{"formula": "gaseous MoF2(NH2)", "case": "name: amidodifluoromolybdenum", "xc": "PBE0-D3(BJ)//ωB97X-D3(BJ)", "remark": "the doublet is spin-contaminated, so the true gap may differ much", "electronic energy of the doublet relative to the quartet [eV]": 0.61}
{"formula": "rock-salt magnesium oxide", "case": "Cd_Mg center, neutral, defect concentration 1 × 10²⁰ cm⁻³", "xc": "r2SCAN + T-matrix and Boltzmann transport", "remark": "this method missed its lab check", "thermal conductivity (lattice part, 200 K) [W/(m·K)]": 58.1, "thermal conductivity (lattice part, 400 K) [W/(m·K)]": 31.2, "thermal conductivity (lattice part, 600 K) [W/(m·K)]": 20.6}
{"formula": "gas-phase silylation Mo((CH3)3CN)2(N(CH3)2)2 + SiH4 → Mo((CH3)3CN)2(N(CH3)2)(SiH3) + HN(CH3)2", "xc": "PBE0-D3(BJ)//ωB97X-D3(BJ)", "remark": "not checked against measurements", "ΔH_rxn at 298 K [kJ/mol]": 21.5}
{"formula": "pristine Cu(111)", "case": "reaction [C5H3N]H* + RuO4 → [C5H3N]ORuO2(OH)* at a full inhibitor layer of pyridine (bound by pyridine → C5H4N* + ½ H2; 4.7 per nm²), A = 1.48 nm², P = 10 Pa", "xc": "transition-state theory on rev-vdW-DF2//r2SCAN+rVV10", "remark": "not checked against measurements; with estimated vibrations", "Arrhenius parameter E_a for the rate constant from the adsorbed state at 250 °C [eV]": 1.06, "log10 of the surface reaction rate constant relative to the adsorbed state, k in s⁻¹, T = 250 °C": 3.0, "log10(k_rev/s⁻¹) at 250 °C": 0.2, "log10 γ (γ = reaction probability per collision) at 250 °C": 0.0}
{"formula": "calcium monosilicide", "sg": "Cmcm, #63", "case": "Si_i center", "xc": "PBEsol + defect scattering theory", "remark": "not checked against measurements; less reliable, as a host atom has left its site; another form may be the real one", "isotropic average of the dilute-limit defect resistivity per at.% [μΩ cm per at.%]": 43.7}
{"formula": "gas-phase dissociative electron attachment e⁻ + HfCl3(OSiMe3) → HfCl2(OSiMe3) + Cl⁻", "xc": "B2GP-PLYP-D3(BJ)//ωB97X-D3(BJ)", "remark": "not checked against measurements", "0 K thermochemical threshold energy [eV]": 1.84}
{"formula": "alpha-gallium nitride", "case": "Mn_Ga center, charge 0, spin 2, about C3v symmetry, nucleus: Ga with 4 N at 1.93 to 1.96 Å, 3.19 Å from the atom with the most spin, mean of 6 alike", "xc": "r2SCAN on HSE06 geometries", "remark": "the isotropic part lacks core polarization; in a test radical the isotropic part was over 25% off the all-electron value", "A_iso(⁶⁹Ga) [MHz]": 15.7, "⁶⁹Ga anisotropic hyperfine parameter b (A∥ = a + 2b) [MHz]": 0.93}
{"formula": "CH2NH* dissociation into CH2* and NH* on Mo(110)", "xc": "harmonic transition-state theory on RPBE//rev-vdW-DF2", "log10 of the forward rate coefficient in s⁻¹ at 200 °C": 5.7, "log10 of the forward rate coefficient in s⁻¹ at 300 °C": 7.1, "log10 of the forward rate coefficient in s⁻¹ at 400 °C": 8.0, "log10 of the reverse rate constant in s⁻¹ at 300 °C, per site at unit coverages": -3.2, "log10 of the reactive sticking coefficient at 300 °C": 0.0}
{"formula": "a-HfO2 slab with 6.7 surface OH per nm²", "case": "reaction Hf(MeCp)2Me2 → Hf(MeCp)2Me* + Me* (Hf(MeCp)2Me2 = dimethylbis(methylcyclopentadienyl)hafnium), A = 1.19 nm², P = 10 Pa", "xc": "transition-state theory on rev-vdW-DF2//r2SCAN+rVV10", "remark": "this method missed its lab check on sticking probabilities; a lower path may exist; crowded by its periodic images; one patch of a glass that a learned potential made; other bonds change too; with estimated vibrations", "log10 of the surface reaction rate constant relative to the adsorbed state, k in s⁻¹, T = 250 °C": -2.9}
{"formula": "scission of the Si–Si bond in the Si native oxide model cluster SiH(OSiH3)(SiH3)-SiH3 by aqueous OH⁻", "case": "associative pathway, 3 additional explicit waters, etchant concentration 1 mol/L", "xc": "ωB97M-V/SMD//B3LYP-D4", "remark": "this method missed its lab check", "reactant-complex free energy at 25 °C, referenced to the free reactants [kJ/mol]": 33.2, "ΔG for forming the first intermediate, an adduct, from the separate reactants at 25 °C [kJ/mol]": 5.8, "ΔG‡ of TS2 (Si–Si scission, 25 °C) measured from the separated reactants [kJ/mol]": 13.8, "ΔG(separated reactants → Int2) at 25 °C, with the bond cleaved and a new substituent on the central atom [kJ/mol]": -1.5, "free energy of the H-transfer transition state TS3 relative to the isolated reactants at 25 °C [kJ/mol]": 1.5, "Gibbs free energy change from the separated reactants to the product complex at 25 °C [kJ/mol]": -107.3}
{"formula": "neon–osmium neutral-atom pair in isolation", "case": "zero of energy at infinitely separated atoms, lowest electronic state obtained", "xc": "scalar-relativistic LDA", "remark": "not checked against measurements", "interaction energy at a separation of 0.25 Å [eV]": 7254.8, "interaction energy at a separation of 0.3 Å [eV]": 4644.1, "interaction energy at a separation of 0.35 Å [eV]": 3090.9, "interaction energy at a separation of 0.4 Å [eV]": 2142.2, "interaction energy at a separation of 0.45 Å [eV]": 1529.7, "interaction energy at a separation of 0.5 Å [eV]": 1111.2}
{"formula": "Me-amd adsorbed on Al/Ni-terminated NiAl(110) precovered with 5.3 Al(CH3) per nm²", "case": "0.94 nm² cell, Me-amd: N,N'-dimethylacetamidinate", "xc": "RPBE//rev-vdW-DF2", "remark": "the same calculation in rev-vdW-DF2 missed its lab check on clean surfaces; an adsorbed state may be short-lived", "formation energy referenced to gas-phase CH4, NH3 and H2 [eV]": 7.11, "change in adsorbate binding energy from the clean surface (positive = weakened, negative = strengthened) [eV]": 2.05}
{"formula": "unsupported (100) nanosheet comprising 8 cationic layers of t-ZrO2 (P42/nmc)", "case": "1 oxygen per 37 Å² of each face exchanged for 2 chlorine apiece, indices for lattice parameters 3.6, 3.6 and 5.2 Å", "xc": "r2SCAN on r2SCAN+rVV10 geometries", "remark": "not checked against measurements; rough, as the bare film leaves this phase", "reaction energy relative to the bare film per O replaced by 2 Cl, consuming HCl and releasing H2O (negative if favorable) [eV]": -1.845}
{"formula": "NbN/Zn0.67Mg0.33O/NbN stack in short circuit ((0001)-oriented wurtzite film, Nb-terminated (111) electrodes)", "case": "monodomain ordered-alloy slab of 8 cation planes, minority cations forming zigzag chains, NaCl-structure NbN strained to be commensurate with the slab", "xc": "r2SCAN+rVV10", "remark": "this method missed its lab check; an interface reacted; carriers spilled into the film in r2SCAN+rVV10, so barriers and fields reflect a pinned band edge, not the interface; includes any change in the interface's bonding", "ΔΦ_B for electrons (P away from electrode − P toward electrode) [eV]": 0.74, "thick-film-scaled change in the interfacial barrier E_C − E_F on ferroelectric switching (P away from minus toward the electrode) [eV]": 0.78, "λ_eff [angstrom]": 0.042}
{"formula": "hydrogenated amorphous silicon carbonitride (SiCN:H) with 39% H (modelled as Si36N22C28H54)", "case": "reaction Si-H + HBr → Si-Br + H2 of one molecule with one Si-H bond, at one 1.5 Å bond picked for a low transition state, with the attacked Si bonded to 1 H, 1 N and 2 C, and the leaving H to 1 Si", "xc": "PBE0-D3(BJ) on r2SCAN+rVV10 geometries", "remark": "not checked against measurements; the glass is a bond-switching model", "relative energy ΔE of the reactant complex (free gas + empty glass = 0) [eV]": -0.42}
{"formula": "gaseous 4-MeOC6H4NH2", "case": "name: 4-methoxyaniline", "xc": "binary-encounter-Bethe (BEB) theory on Hartree-Fock orbitals with an ωB97M-V threshold", "remark": "not checked against measurements", "total electron-impact ionization cross section at 8 eV [Å²]": 0.148, "total electron-impact ionization cross section at 10 eV [Å²]": 0.776, "total electron-impact ionization cross section at 12 eV [Å²]": 1.60, "total electron-impact ionization cross section at 15 eV [Å²]": 3.10, "total electron-impact ionization cross section at 20 eV [Å²]": 6.56, "total electron-impact ionization cross section at 30 eV [Å²]": 12.3}